Calculated properties

formula & space group & functional & remark & formation energy [eV/atom] & experiment \\
\hline
Ag$_{2}$SiSSe$_{2}$ & Cmc2$_{1}$ & PET-OMAD-S (machine-learned potential) & - & -0.3 & - \\
MoRu$_{3}$Al$_{2}$ & Cmmm & r2SCAN+rVV10 & doubtful: it includes the strain energy of another functional's geometry & -0.6 & - \\
NiAgCu$_{3}$ & R3m & r2SCAN+rVV10 & doubtful: it includes the strain energy of another functional's geometry & 0.1 & - \\
Ti$_{2}$NbB$_{4}$ & Immm & LDA & doubtful: it includes the strain energy of another functional's geometry & -1.0 & - \\
Mg$_{3}$RhGa$_{2}$ & Immm & r²SCAN & - & -0.4 & - \\
Zr2RuRh & Amm2 & r2SCAN+rVV10 & - & -0.7 & - \\
ZnInPO & Pmc2$_{1}$ & SevenNet-l3i5 (machine-learned potential) & - & -0.7 & - \\
ScPdIn$_{2}$ & C2/m & AM05 & doubtful: it includes the strain energy of another functional's geometry & -0.6 & - \\
Ba$_{2}$CdAs$_{2}$ & Ibam & HSE06 & - & -1.1 & - \\
ScGe2 & Cmcm & PET-OMat-S (machine-learned potential) & - & -0.6 & - \\
Fr4Mg2Se3S & Cm & PET-MAD-S 1.6 (machine-learned potential) & - & -1.4 & - \\
Ca$_{2}$Ni$_{3}$O$_{8}$ & C2/m & LDA & doubtful: it includes the strain energy of another functional's geometry & -1.7 & - \\
Ag$_{4}$AlGa$_{3}$Se$_{8}$ & P1 & r²SCAN & - & -0.6 & - \\
ZnCd$_{3}$Hg$_{4}$Te$_{8}$ & Cm & PET-OMAD-S (machine-learned potential) & - & -0.3 & - \\
CuSbTe & Pnma & PET-OMat-S (machine-learned potential) & - & -0.1 & - \\
Hf$_{8}$Ni$_{6}$CuAu & Cm & HSE06 & doubtful: it includes the strain energy of another functional's geometry & -0.4 & - \\
Ru$_{4}$Ir$_{4}$Ni & I4/mmm & MACE-MPA-0 (machine-learned potential) & - & 0.0 & - \\
SnBr$_{2}$ & P6$_{3}$/m & SG4 & doubtful: it includes the strain energy of another functional's geometry & -0.8 & SnBr2 (Pnma): formation enthalpy -63.6 kcal/mol (single crystal, 298 K) \\
Ca$_{2}$Pd$_{2}$Bi & C2/c & vdW-DF3-opt1 & doubtful: it includes the strain energy of another functional's geometry & -0.8 & - \\
Zr$_{3}$Rh$_{2}$PdAl$_{3}$ & P-62m & r²SCAN & - & -0.9 & - \\
As$_{2}$S$_{5}$ & Fdd2 & SOGGA11 & doubtful: it relaxed to a cell whose proportions differ from the given one's by over 8% & 0.0 & As2S5 (amorphous): formation enthalpy -146 kJ/mol (298.15 K) \\
RuIrNi$_{2}$Al$_{4}$ & R-3m & r²SCAN & - & -0.8 & - \\
BaGa$_{2}$Si$_{2}$ & Cmcm & rev-vdW-DF2 & doubtful: it includes the strain energy of another functional's geometry & -0.3 & - \\
Rh$_{5}$Ge$_{3}$ & Pbam & PBEsol & - & -0.5 & - \\
Cs$_{3}$RbRhO$_{4}$ & Cm & r²SCAN & - & -1.3 & - \\
BaCu$_{2}$O$_{2}$ & I4$_{1}$/amd & HSE06 & - & -1.5 & - \\
TiRuRhZn & P4mm & r2SCAN+SOC & - & -0.6 & - \\
In$_{3}$Ga$_{3}$P$_{2}$As$_{4}$ & Pm & r²SCAN & - & -0.4 & - \\
SrTiF6 & R-3m & HSE06 & - & -3.8 & - \\
CaSe$_{2}$O$_{5}$ & C2/c & PBEsol & - & -1.5 & - \\
YGaF$_{6}$ & Fm-3m & r2SCAN+D3(BJ)-ATM & - & -3.7 & - \\
Cu2PtNiAl4 & P4/mmm & MACE-MPA-0 (machine-learned potential) & - & -0.5 & - \\